Compound	Symmetry	System	Functional	Remark	Top optical phonon [cm⁻¹]
HfSi5C6	R3	biaxially strained by -1.5% in the (0001) plane	GGA-PBEsol	without LO-TO splitting	897
Be3MgTe4	P-43m	-	GGA-PBEsol	without LO-TO splitting	482